Simulation summary

crystal	space group	system	functional	result
Zr4AuIn3	No. 123	-	vdW-DF2	electronic DOS in a window of about ±0.2 eV centered on the Fermi energy 0.749 states/eV per atom
Ge4C	No. 160	-	r2SCAN	electronic DOS in a window of about ±0.2 eV centered on the Fermi energy 0.095 states/eV per atom
SrScAs	P4/nmm	-	HSE06	electronic DOS in a window of about ±0.2 eV centered on the Fermi energy 0.489 states/eV per atom
HfTaV4	F-43m	-	r²SCAN+D3(BJ)-ATM	electronic DOS in a window of about ±0.2 eV centered on the Fermi energy 1.896 states/eV per atom
TaTi3C2	No. 6	at the lattice parameters of HfTi3C2	r2SCAN	electronic DOS in a window of about ±0.2 eV centered on the Fermi energy 0.732 states/eV per atom; free-carrier plasma energy averaged over all directions 3.898 eV; (ρλ)_avg over directions 10.98 10⁻¹⁶ Ω m²
Sc2SeS	No. 160	-	SCAN+rVV10	electronic DOS in a window of about ±0.2 eV centered on the Fermi energy 0.469 states/eV per atom; avg. Fermi velocity vF 2.965 10⁵ m/s
Ca3Ag2Ge	No. 123	-	PBEsol	electronic DOS in a window of about ±0.2 eV centered on the Fermi energy 0.494 states/eV per atom; free-carrier plasma energy averaged over all directions 5.540 eV; unscreened plasma energy in the basal plane 6.113 eV; intraband plasma frequency ωp (E ∥ c) 4.164 eV; (ρλ)_avg over directions 12.35 10⁻¹⁶ Ω m²; ρ0λ within the basal plane 9.838 10⁻¹⁶ Ω m²
SnTe2 (tin ditelluride)	No. 58	-	optB88-vdW	electronic DOS in a window of about ±0.2 eV centered on the Fermi energy 0.288 states/eV per atom
PdAuMg	No. 107	-	HSE06	electronic DOS in a window of about ±0.2 eV centered on the Fermi energy 0.280 states/eV per atom; avg. Fermi velocity vF 9.807 10⁵ m/s
rock-salt TiC	Fm-3m	-	LDA	electronic DOS in a window of about ±0.2 eV centered on the Fermi energy 0.148 states/eV per atom
AgAu5Zn2	No. 139	-	HISS	electronic DOS in a window of about ±0.2 eV centered on the Fermi energy 0.251 states/eV per atom
Ir4In4AlB	No. 12	-	BEEF-vdW	electronic DOS in a window of about ±0.2 eV centered on the Fermi energy 0.362 states/eV per atom
AgInSn	No. 46	-	PBEsol	electronic DOS in a window of about ±0.2 eV centered on the Fermi energy 0.400 states/eV per atom; free-carrier plasma energy averaged over all directions 6.985 eV; (ρλ)_avg over directions 10.82 10⁻¹⁶ Ω m²
CrSe2 (chromium diselenide)	No. 164	-	PBEsol	electronic DOS in a window of about ±0.2 eV centered on the Fermi energy 0.578 states/eV per atom; avg. Fermi velocity vF 3.829 10⁵ m/s; spin polarisation near the Fermi level 66.51 %; maximum site-projected spin moment 2.851 Bohr magnetons
InGa2Ge	No. 166	-	r2SCAN	electronic DOS in a window of about ±0.2 eV centered on the Fermi energy 0.415 states/eV per atom; avg. Fermi velocity vF 11.35 10⁵ m/s; free-carrier plasma energy averaged over all directions 10.36 eV; unscreened plasma energy in the basal plane 10.77 eV; intraband plasma frequency ωp (E ∥ c) 9.471 eV; (ρλ)_avg over directions 6.580 10⁻¹⁶ Ω m²
VMoSi2C4	P3m1	-	r2SCAN	electronic DOS in a window of about ±0.2 eV centered on the Fermi energy 0.443 states/eV per atom